transition-state theory on optB88-vdW//r2SCAN+rVV10 (no better than guessing on published processes) predicts that the initial uptake of tris(acetylacetonato)iridium with no inhibitor on bare Ru(0001) versus amorphous Si3N4 with 4.3 NH2 and 4.3 NH per nm² (precursor at 10 Pa) (remark: r2SCAN+rVV10 missed its lab check on sticking probabilities; first steps on ideal surfaces, not a film's selectivity; one patch of a glass that a learned potential made; the slab has a lower form; this approach missed its lab check on selectivity; uptake on Ru(0001) may be too high) has a log10 of the uptake rate on Ru(0001) over that on Si3N4 (150 °C) of 13.7, a log10 of the uptake rate on Ru(0001) over that on Si3N4 (250 °C) of 12.5 and a log10 of the uptake rate on Ru(0001) over that on Si3N4 (350 °C) of 11.6.